Calculated properties

When Ca2LaYGa4Si4 (C2/m) is calculated with WC, the density of states N(E) averaged over approximately E_F ± 0.4 eV is 0.353 states/eV per atom.
We ran rVV10 on C3S8 (P-1) (pressurized to 2 GPa) and found that its lowest optical phonon frequency at Γ (imaginary shown as negative) is 47.83 1/cm.
When TiSrP2O8 (P-3m1) is calculated with MACE-MPA-0+D3(BJ) (machine-learned potential) (remark: without LO-TO splitting), the highest-frequency Γ mode without LO–TO splitting is 1136 1/cm.
When In4AgCo2Ti4 (P2/m) (+2.4% (001) biaxial strain) is calculated with PBEsol, the energy difference ΔE with respect to the unstrained lattice is 10.23 meV per atom and the mean in-plane normal stress in the tension-positive convention is 3.880 GPa.
We ran PBEsol on PdSc2Si2 (C2/m) (-1.2% uniaxial deformation along [001]) and found that its calculated VBM–CBM gap is 0.00 eV.
We ran r²SCAN on La4IrSeS2 (P2/m) and found that its d_min(La–first shell) is 2.861 Å and its largest La–ligand distance in the first coordination shell is 3.103 Å.
We ran r²SCAN on Hf4ZrN4 (I4/m) (-0.5% biaxial strain in the (001) plane) and found that its out-of-plane strain normal to (001) is 0.457 %.
We ran PBEsol on Hg8SeTe7 (Pmm2) and found that its lowest optical phonon frequency at Γ (imaginary shown as negative) is 16.42 1/cm.
When Rb4Te3Se (Pm) (-1.5% biaxial strain in the (001) plane) is calculated with HSE06, the unit cell dimension a is 5.878 Å, the unit cell dimension b is 4.752 Å, the c-axis length is 11.18 Å, the volumetric mass density is 4.276 g cm⁻³, the avg. NN distance r_NN is 3.157 Å and the d_min(Rb–first shell) is 3.500 Å.
When Bi4CuAu4 (I-42m) (pressurized to 4 GPa) is calculated with r²SCAN, the density of states N(E) averaged over approximately E_F ± 0.2 eV is 0.440 states/eV per atom.
We ran HSE06 on barium metaphosphate (BaP2O6) (C2/c) and found that its calculated VBM–CBM gap is 7.19 eV.
When BiCo3O8 (R-3m) (pressurized to 20 GPa) is calculated with v2-sregTM, the density of states N(E) averaged over approximately E_F ± 0.4 eV is 0.576 states/eV per atom, the spin polarization near the Fermi level is -73.21 % and the maximum site-projected spin moment is 0.482 μ_B.